DFT results

[N12] Cu2LaLiNi2 (#164), (10-10)-plane biaxial strain: +2%, cell clamped out of plane: density of states within about 0.2 eV of the Fermi level = 0.509 states/eV per atom, energy relative to the unstrained cell = 5.733 meV/atom, mean in-plane stress, positive in tension = 3.020 GPa
[DFT-HSE06] CuGaY (#12): density of states within about 0.2 eV of the Fermi level = 0.399 states/eV per atom, shear modulus (Hill average) = 47.02 GPa, Young's modulus (Hill average) = 118.2 GPa, Poisson's ratio (Hill average) = 0.257, longitudinal speed of sound in a polycrystal = 4.737 km/s, transverse speed of sound in a polycrystal = 2.710 km/s
[DFT-HSE06] OSc3 (#182): density of states within about 0.2 eV of the Fermi level = 0.601 states/eV per atom
[DFT-PBEsol] BiHf4In (#65): density of states within about 0.2 eV of the Fermi level = 0.581 states/eV per atom
[r²SCAN+D3(BJ)] HfTiVS6 (P312) (remark: doubtful): density of states within about 0.2 eV of the Fermi level = 0.351 states/eV per atom
[DFT-PBEsol] Co5Ti3 (#65): density of states within about 0.2 eV of the Fermi level = 0.662 states/eV per atom, spin polarisation near the Fermi level = -14.81 %, largest spin moment on one atom = 0.395 μB
[vdW-DF3-opt2] hafnium digermanide (#139): density of states within about 0.2 eV of the Fermi level = 0.854 states/eV per atom, mean Fermi velocity = 4.584 10⁵ m/s, energy relative to the Cmcm structure = 232.9 meV/atom
[DFT-PBEsol] F2O2Pb2Pt (#139): density of states within about 0.2 eV of the Fermi level = 0.371 states/eV per atom
[DFT-r2SCAN] BC3V6 (#146), with the lattice vectors of V6C3N: density of states within about 0.2 eV of the Fermi level = 0.504 states/eV per atom
[MS1] C2LaRu (#63): density of states within about 0.2 eV of the Fermi level = 0.548 states/eV per atom
[DFT-HSE06] BaMgIn3 (I-4m2): density of states within about 0.2 eV of the Fermi level = 0.263 states/eV per atom
[OFR2] Ti2S2SeTe (Pm): density of states within about 0.2 eV of the Fermi level = 0.598 states/eV per atom
[DFT-r2SCAN] Hg2Pb2SnTe5 (#160): density of states within about 0.2 eV of the Fermi level = 0.216 states/eV per atom
[WC] SrSnS3 (Pm-3m): density of states within about 0.2 eV of the Fermi level = 0.440 states/eV per atom
[OFR2] I3N3W2 (#6) (remark: doubtful): density of states within about 0.2 eV of the Fermi level = 0.319 states/eV per atom
[DFT-PBEsol] Al4CoNi2Rh (#38): density of states within about 0.2 eV of the Fermi level = 0.511 states/eV per atom, spin polarisation near the Fermi level = -0.33 %, largest spin moment on one atom = 0.282 μB